First-principles data

At the ωB97M-V//r2SCAN+rVV10 level, 2,2,6,6-tetramethyl-3,5-heptanedione (enol) adsorbed on Si(100)-(2×1), with one H on each dimer atom (coverage 0.42 per nm², intact) (remark: not checked against measurements; at best metastable, as a reacted form is lower in r2SCAN+rVV10) shows an adsorption energy (negative if bound) of -0.61 eV. According to r2SCAN-D4//ωB97X-D3(BJ), cleavage of the TiOCl–Cl bond in gas-phase TiOCl2 (remark: not checked against measurements) has a dissociation energy at 0 K of 4.77 eV.